[DFT (r2SCAN)] diamond cubic Si (Fd-3m), interstitial C next to interstitial N, charge 0, Cs symmetry, local vibrational mode: the 4th highest of 6, shared by the defect's N and C: fraction of the mode's kinetic energy localized on the defect's N atom = 0.38, fraction of the mode's kinetic energy localized on the defect's C atom = 0.34, fraction of the mode's kinetic energy on a Si atom 1.74 Å from the defect's N atom = 0.14, fraction of the mode's kinetic energy on a Si atom 1.77 Å from the defect's N atom = 0.12, vibration angle of the defect's N atom from a ⟨100⟩ direction = 24 degrees
[LAK on r2SCAN geometries] amorphous 1:3:6 indium-gallium-zinc oxide, O atom (neighbours Ga at 1.85 Å (which has 4 O), Zn at 2.07 Å (5 O), In at 2.26 Å (5 O), Zn at 2.41 Å (4 O); 2.43 Å from the defect) at an O vacancy (charge +1; the missing O was bonded to 1 Ga and 2 Zn; nearest metals Zn at 1.6 Å, Ga at 1.8 Å, Zn at 2.4 Å, Zn at 2.6 Å and Ga at 2.8 Å) (remark: not checked against measurements; a learned potential made the glass; this form is never the stable one in HSE06): isotropic component of the ¹⁷O hyperfine tensor = -56.1 MHz, ¹⁷O hyperfine tensor eigenvalue closest to zero = -41.6 MHz, intermediate-magnitude principal component of the oxygen-17 hyperfine interaction = -41.9 MHz, largest-magnitude principal component of the oxygen-17 hyperfine interaction = -84.8 MHz
[optB88-vdW//rev-vdW-DF2] dissociation of adsorbed RuO into adsorbed Ru and O on Ru(101̄5) (remark: the same calculation in rev-vdW-DF2 missed its lab check): transition-state energy relative to the adsorbed reactant = 0.76 eV
[DFT (r2SCAN)] half-Heusler MgAuSn, r2SCAN structure: ρ₀ × λ, isotropic constant electron mean free path = 12.0 ×10⁻¹⁶ Ω m²
[DFT (r2SCAN)] amorphous 2:3:1 indium-gallium-zinc oxide, O atom (bonded to 3 In; 3.72 Å from the defect) at interstitial H (charge -1; as a hydroxyl; nearest metals Zn at 2.4 Å, In at 2.5 Å, In at 2.5 Å, In at 2.6 Å and In at 2.9 Å) (remark: such values missed their lab check; a learned potential made the glass; metals trap two of the electrons, and in HSE06 such forms are almost never as stable as charge +1; includes a lasting rearrangement of the glass): C_Q(¹⁷O) = 6.37 MHz, EFG asymmetry parameter η = 0.40
[hybrid DFT (HSE06)] rhombohedral Sb₂Te₃, Cl atom occupying a Te lattice site, on the 3a site with 6 Sb neighbours at a mean 3.17 Å: Cl–Sb nearest-neighbour bond length for charge +1 = 3.18 Å, Cl displacement from the ideal lattice site, charge state +1 = 0.02 Å
[r2SCAN+rVV10] AlCl₃ at the H-terminated 4H-SiC(0001) surface, one H atom per topmost Si, coverage 1.02 per nm², intact (remark: not checked against measurements): E(adsorbate/surface) − E(surface) − ½E(Al₂Cl₆) = 0.26 eV
[rev-vdW-DF2] Ir(211) with adsorbed Ir(CH₂CHCH₂)(CH₂CHCH): d_min(Ir_ads-Ir_surf) = 2.62 Å, shortest C–Ir bond length between adsorbate and surface = 2.08 Å, longest intra-adsorbate Ir-C bond length = 2.20 Å, r_max(C–C), adsorbate-internal bonds = 1.49 Å
[LAK on r2SCAN geometries] amorphous InGaZnO4 (cooled at 270 K/ps), Ga atom (bonded to 4 O; 3.24 Å from the defect) at interstitial H (charge -1; as H on metal; nearest metals Ga at 1.7 Å, Zn at 1.8 Å, Zn at 2.6 Å, In at 3.0 Å and Ga at 3.1 Å) (remark: such values missed their lab check; a learned potential made the glass; usually not the lowest form at this charge): ⁷¹Ga quadrupole coupling constant (C_Q) = 25.4 MHz
[RPBE//rev-vdW-DF2] adsorbed SiF₃ on the Si-terminated (011) facet of PtSi (axes chosen so that b < a < c) (remark: the same calculation in rev-vdW-DF2 missed its lab check): formation energy referenced to gas-phase HF, SiH₄ and H₂ = -3.95 eV
[rev-vdW-DF2 with spin-orbit coupling] a parallel bilayer of InSe in AbbA BccB stacking, under a vertical pressure of 8 GPa, sites lettered from the bottom, anions in capitals (remark: not checked against measurements): E_VBM − E_vac (top-side vacuum, k at 0.23 of Γ→K) = -5.522 eV, VBM weight on layer 1 from the bottom = 53 %, VBM weight on layer 2 from the bottom = 47 %, CBM energy at the Γ point referenced to the top-surface vacuum level = -4.863 eV, fraction of the CBM state localized on layer 1 from the bottom = 42 %, fraction of the CBM state localized on layer 2 from the bottom = 58 %
[rev-vdW-DF2] AlH(N(CH3)3) adsorbed on Mo(110): Bader net charge Q_ads = 0.46 e, work function shift on adsorption at 1 adsorbate per 1.12 nm² = -1.84 eV, upper end of the adsorbate's harmonic vibrational spectrum = 3042 cm^-1
[ωB97M-V//ωB97X-D3(BJ)] gas-phase dissociative ionization e⁻ + Rh(Me-amd)(C2H4)2 → Rh(C2H4)2⁺ + Me-amd + 2 e⁻, Me-amd: N,N'-dimethylacetamidinato (remark: not checked against measurements; a ground state's spin is unsure): reaction threshold energy from thermochemistry at 0 K = 10.11 eV
[r2SCAN+rVV10] (2,4-dimethylpentadienyl)(ethylcyclopentadienyl)ruthenium adsorbed on amorphous SiO2 with 4.1 Si-CH3 per nm², coverage 0.69 per nm², intact (remark: not checked against measurements; one small patch, and a learned potential made the glass): adsorption energy (negative if bound) = -0.69 eV
[LAK on r2SCAN geometries] amorphous Ga-Zn mixed oxide with a molar Ga-to-Zn ratio of 1:5, Zn atom (bonded to 4 O; 3.88 Å from the defect) at an O vacancy (charge +2; the missing O was bonded to 1 Ga and 3 Zn; nearest metals Zn at 2.3 Å, Zn at 2.4 Å, Ga at 2.7 Å, Zn at 2.7 Å and Zn at 3.2 Å) (remark: such values missed their lab check; a learned potential made the glass): ⁶⁷Zn quadrupolar coupling constant C_Q = -21.8 MHz
[PBEsol on HSE06 geometries] monoclinic ZrO₂, Cu atom occupying a Zr lattice site, charge 0, spin 1/2, about C1 symmetry, nucleus: Zr with 7 O at 2.04 to 2.27 Å, 4.74 Å from the atom with the most spin (remark: hardly checked against measurements for such a metal; the isotropic part is numerically unsure by about 3 MHz; the isotropic part lacks core polarization): ⁹¹Zr isotropic hyperfine coupling constant = -3.74 MHz